When the reactant complex of the gas-phase abstraction Ru(cymene)(chd) + OH → Ru(cyclo[C(C(CH3)2)CHCHC(CH3)CHCH])(chd) + H2O (doublet; chd: 1,3-cyclohexadiene, cymene: p-cymene) is calculated with ωB97X-D3(BJ), the C–H separation for the bond that undergoes scission in the reaction is 1.10 angstrom, the C-H MBO (bond broken on reaction) is 0.92, the O–H separation for the bond created by the reaction is 2.53 angstrom and the oxygen-hydrogen bond order from Mayer analysis for the bond that the reaction forms is 0.00.
We ran harmonic transition-state theory on optB88-vdW//rev-vdW-DF2 on the reaction Mo(Cp)* → Mo(cyclo[CCHCHCHCH])* + H* on Mo(321) (remark: the same calculation in rev-vdW-DF2 missed its lab check on barriers) and found that its log10 of the forward rate coefficient in s⁻¹ at 200 °C is 9.2, its log10 of the forward rate coefficient in s⁻¹ at 300 °C is 9.9, its log10 of the forward rate coefficient in s⁻¹ at 400 °C is 10.5 and its log10 of the reverse rate constant in s⁻¹ at 300 °C, per site at unit coverages is 4.1.